DFT results

compound; case; functional; remark; result
a-InZnO (In:Zn = 5:1); no defects introduced; HSE06 on r2SCAN geometries; "such values missed their lab check; a learned potential made the glass"; "mean size of the quadrupole coupling C_Q of ⁶⁷Zn, highest of 7 quenched samples 23.9 MHz; 1σ sample-to-sample spread in the mean absolute ⁶⁷Zn quadrupolar coupling constant C_Q across 7 quenched samples 1.7 MHz"
amorphous 5:1:3 indium-gallium-zinc oxide; 24 Zn atoms, sample 6, generated by quenching, no defect introduced; LAK on r2SCAN geometries; "such values missed their lab check; a learned potential made the glass"; "average magnitude of the ⁶⁷Zn quadrupole coupling constant C_Q over all Zn atoms 20.0 MHz; magnitude of the ⁶⁷Zn quadrupole coupling constant C_Q averaged over the 16 atoms with 4 O nearest neighbors 22.5 MHz; magnitude of the ⁶⁷Zn quadrupole coupling constant C_Q averaged over the 8 atoms with 5 O nearest neighbors 14.9 MHz"
amorphous In-Zn oxide (In:Zn = 1:5); 60 Zn atoms, defect-free, quenched sample 3; r2SCAN with semicore states; "such values missed their lab check; a learned potential made the glass"; "average magnitude of the ⁶⁷Zn quadrupole coupling constant C_Q over all Zn atoms 21.1 MHz; magnitude of the ⁶⁷Zn quadrupole coupling constant C_Q averaged over the 53 atoms with 4 O nearest neighbors 20.4 MHz; magnitude of the ⁶⁷Zn quadrupole coupling constant C_Q averaged over the 6 atoms with 5 O nearest neighbors 21.4 MHz"
amorphous 1:2:1 indium-gallium-zinc oxide; 18 Zn atoms, sample 5, generated by quenching, no defect introduced; LAK on r2SCAN geometries; "such values missed their lab check; a learned potential made the glass"; "average magnitude of the ⁶⁷Zn quadrupole coupling constant C_Q over all Zn atoms 18.2 MHz; magnitude of the ⁶⁷Zn quadrupole coupling constant C_Q averaged over the 13 atoms with 4 O nearest neighbors 19.2 MHz; magnitude of the ⁶⁷Zn quadrupole coupling constant C_Q averaged over the 5 atoms with 5 O nearest neighbors 15.8 MHz"
a-GaZnO (Ga:Zn = 2:1); 24 Zn atoms, sample 8, generated by quenching, no defect introduced; LAK on r2SCAN geometries; "such values missed their lab check; a learned potential made the glass"; "average magnitude of the ⁶⁷Zn quadrupole coupling constant C_Q over all Zn atoms 25.4 MHz; magnitude of the ⁶⁷Zn quadrupole coupling constant C_Q averaged over the 3 atoms with 3 O nearest neighbors 52.5 MHz; magnitude of the ⁶⁷Zn quadrupole coupling constant C_Q averaged over the 20 atoms with 4 O nearest neighbors 21.1 MHz"
a-InZnO (In:Zn = 1:2); 48 Zn atoms, sample 3, generated by quenching, no defect introduced; LAK on r2SCAN geometries; "such values missed their lab check; a learned potential made the glass"; "average magnitude of the ⁶⁷Zn quadrupole coupling constant C_Q over all Zn atoms 20.5 MHz; magnitude of the ⁶⁷Zn quadrupole coupling constant C_Q averaged over the 39 atoms with 4 O nearest neighbors 21.0 MHz; magnitude of the ⁶⁷Zn quadrupole coupling constant C_Q averaged over the 8 atoms with 5 O nearest neighbors 19.3 MHz"